First-principles data

r2SCAN molecular dynamics gives the recoil ejection of AlCl from the surface of bare α-Al2O3(0001) treated so that O is replaced by 2 Cl (2.9 per nm²) (kick along the outward normal to the group fragment of 1 Al and 1 Cl as a whole, which has 2 Al-O and 2 Al-Cl bonds to the surface and whose Al lies 1.64 Å below the highest atom, 1.37 nm² cell at 0 K, one trajectory after a recoil of 9.496 eV, the departing fragment being the kicked atoms with any ligands that hung on them, less any that have broken away) (remark: may be off, as the trajectory didn't conserve energy well) a rise of the departing fragment (at 9.61 fs) of 0.51 Å, a rise of the departing fragment (at 21.25 fs) of 1.04 Å, a rise of the departing fragment (at 34.69 fs) of 1.56 Å, a rise of the departing fragment (at 48.77 fs) of 2.04 Å, a rise of the departing fragment (at 64.82 fs) of 2.53 Å and a rise of the departing fragment (at 84.37 fs) of 3.06 Å.

r2SCAN molecular dynamics predicts that the recoil ejection of HfBr from the surface of (-111) surface of monoclinic HfO2, originally clean, then Br-substituted (O replaced by 2 Br, 0.8 per nm²) (20.61 eV recoil along the outward surface normal applied to HfBr as a unit, bridging ligands included, 6 Hf-O and 1 Br-Hf surface bonds, Hf 2.67 Å beneath the topmost atom, 1.31 nm² supercell, T = 0 K, single MD trajectory, fragment taken as the kicked atoms with any ligands carried along, less any that detached) has a rise of the departing fragment (at 14.54 fs) of 0.56 Å, a rise of the departing fragment (at 29.54 fs) of 1.09 Å, a rise of the departing fragment (at 43.29 fs) of 1.53 Å, a rise of the departing fragment (at 60.76 fs) of 2.04 Å, a rise of the departing fragment (at 78.48 fs) of 2.52 Å and a rise of the departing fragment (at 99.48 fs) of 3.05 Å.